Simulation summary

According to rev-vdW-DF2, Mo2W2SeTe7 (P3m1) has a heat of formation of -0.17 eV per atom.

At the SevenNet-0 (machine-learned potential) level, TaNbCo6 (P4/mmm) shows a stiffness matrix element C44 of 81.14 GPa, a Voigt-Reuss-Hill Poisson ratio ν_VRH of 0.374, a longitudinal wave velocity of the polycrystalline aggregate of 5.349 km/s, a shear sound speed (polycrystalline) of 2.401 km/s and a θD from elastic constants of 351.2 K.

At the DFT (r2SCAN) level, Sn3SiGe4 (P-43m) shows a bulk elastic modulus of 60 GPa.

According to PET-OMat-S (machine-learned potential), AgIn2Sr (P4/mmm) (+3% [100] uniaxial strain, lateral dimensions fixed) (remark: without LO-TO splitting) has a maximum zone-center phonon frequency (no LO-TO splitting) of 119 cm^-1.

According to PET-OMat-S (machine-learned potential), NbHf2TiO8 (C2/m) has an arithmetic mean of the Voigt and Reuss shear moduli of 91.43 GPa, an E_VRH of 239.7 GPa, a Voigt-Reuss-Hill Poisson ratio ν_VRH of 0.311, a longitudinal wave velocity of the polycrystalline aggregate of 6.828 km/s, a shear sound speed (polycrystalline) of 3.579 km/s and a θD from elastic constants of 518.7 K.

At the DFT (PBEsol) level, Al2InN3 (Cc) shows an electron band mass of 0.23 m₀.

According to MACE-MPA-0+D3(BJ) (machine-learned potential), InScO3 (R3c) (under 3 GPa pressure) has a volume of 12.2 A^3/atom.

At the GW (G₀W₀@PBE) level, LuScO3 (P3m1) (under uniaxial strain of -3% in the [1-100] direction) (remark: doubtful: the result may have an error that comes from the set-up or the analysis) shows a calculated bandgap energy of 4.34 eV.

According to r2SCAN+rVV10, AlLiBr4 (P-4m2) has a calculated smallest valence-to-conduction band gap at the same k-point of 1.151 eV.

According to DFT (LDA), InSc2N3 (Immm) has a heat of formation of -1.75 eV per atom.

According to DFT (PBEsol), Bi2PrO4I (P4/mmm) (under 8 GPa pressure) has a magnetic moment per atom of 0.23 μ_B/atom.

At the DFT (r2SCAN) level, PbTiBa2O6 (P4/mmm) (under 2.5 GPa pressure) shows a volume of 14.0 A^3/atom.

At the DFT (LDA) level, Sc3InN4 (C2/m) (+1% biaxial strain in the (001) plane) shows an energy difference ΔE with respect to the unstrained lattice of 3.014 meV/atom and a mean in-plane stress σ∥ (positive = tensile) of 4.181 GPa.

According to DFT (PBEsol), PdCo3 (Imm2) has a D(E) averaged from about 0.2 eV below to about 0.2 eV above EF of 0.906 states/eV per atom, an average Fermi velocity of 3.298 10⁵ m/s, a spin polarization P close to the Fermi level of -69.07 % and a maximum local spin moment of 1.742 Bohr magnetons.

According to DFT (PBEsol), Pt2Mn3Mo3 (P-6m2) (+2.4% [1-100] uniaxial strain, lateral dimensions fixed) has a mean NN distance of 2.570 Å, a distance from molybdenum to the closest atom in its first coordination shell of 2.568 Å and a longest Mo–X distance (X = first-shell neighbor) of 2.938 Å.

At the DFT (PBEsol) level, a two-dimensional structure of InCuP2Se6 (uniaxial strain of +2% parallel to the shortest primitive vector, no Poisson relaxation) shows an electron affinity χ of 4.59 eV.